First-principles data

Task: estimate the r2SCAN result for a neutral missing Ta atom in rhombohedral TaCo2 (space group R-3m) (under +1% of biaxial strain in the (111) plane, 24-atom cell, Co-rich) (remark: doubtful).
Answer: E_form 2.12 eV